When a cluster of 6 rhenium atoms on an octahedrally coordinated (1T) PtSe2 monolayer (lowest flat-lying form) is calculated with r²SCAN+rVV10, the shortest Re-Re distance in the cluster is 2.25 Å, the distance to the nearest surface Se atom is 2.40 Å, the Q_Bader of the cluster is 1.15 e, the Σm_Hirshfeld over the cluster atoms (spin only) is 2.5 Bohr magnetons and the cluster–support adhesion energy, E_adh (gas-phase cluster fixed in the adsorbed geometry as reference, positive for binding) is 6.97 eV.